Crystal & Case & Method & Remark & Initial-state Zn 1s core-level binding energy shift relative to the Zn average in the defect-free film [eV] & Zn 1s binding energy shift in the initial-state approximation, relative to the same atom without the defect [eV] \\
\hline
a-InGaZnO$_{4}$ (low density, 5.53 g/cc) & Zn atom (bonded to 4 O; 3.43 Å from the defect) at an O vacancy (charge +2; the missing O was bonded to 1 In, 1 Ga and 1 Zn; nearest metals Ga at 1.8 Å, Zn at 1.8 Å, In at 2.2 Å, Zn at 2.8 Å and Zn at 3.3 Å) & r2SCAN & not checked against measurements; a learned potential made the glass; without the cell's charged background, about 0.2 eV higher per unit of positive charge; with the core hole its sign may differ & 0.21 & -0.21 \\
amorphous ternary oxide containing gallium and zinc in a mole ratio of 1 to 5 & Zn atom (bonded to 4 O; 3.97 Å from the defect) at interstitial H (charge -1; as a hydroxyl; nearest metals Ga at 2.4 Å, Zn at 2.5 Å, Zn at 2.5 Å, Zn at 2.6 Å and Zn at 3.0 Å) & r2SCAN & not checked against measurements; a learned potential made the glass; it may ionize in a larger cell; metals trap two of the electrons, and in HSE06 such forms are almost never as stable as charge +1; includes a lasting rearrangement of the glass; without the cell's charged background, about 0.2 eV higher per unit of positive charge; with the core hole its sign may differ & -0.31 & -0.22 \\